DFT results

Cu2AuGeTe4 (space group I-42m), bromine incorporated on the tellurium sublattice, 1 of 16 replaced
functional: DFT-PBEsol
density of states within about 0.4 eV of the Fermi level: 0.360 states/eV per atom

Cr3C2 (trichromium dicarbide) (space group R-3c), (0001) surface plane, 9.1 Å thick film
functional: SG4
density of states within about 0.2 eV of the Fermi level: 0.845 states/eV per atom